Simulation summary

With LAK on r2SCAN geometries, we obtain for an O atom (bonded to 2 In, 1 Ga and 1 Zn at 1.96 to 2.26 Å) in amorphous InGaZnO4 (cooled at 3 K/ps) (defect-free, quenched sample 5) (remark: such values missed their lab check; a learned potential made the glass; the sign means little, as η is near 1) a C_Q(¹⁷O) of -1.94 MHz.